Formula; Symmetry; Case; Method; Remark; Result
Au2SnSb; #166; -; r2SCAN+SOC; -; "density of electronic states g(E) within roughly 0.2 eV on either side of the Fermi level 0.461 states/eV per atom; mean carrier speed at the Fermi energy 9.870 10⁵ m/s"
Pb2CGe; #160; (11-20) facet, 6.1 Å thick film; DFT-r2SCAN; -; surface formation energy -0.1 J/m²
TaMoS2Se2; #26; neutral selenium-on-sulfur antisite defect (Se_{S}) (next to 1 Mo and 2 Ta), supercell size: 24 atoms, reference: pure elements; HSE06+D3(BJ); doubtful: it includes the strain energy of another functional's geometry; E_f 0.4 eV
Cu2ZrF8; #97; -; r2SCAN+D3(BJ)-ATM; -; largest atomic spin magnetic moment 0.785 μB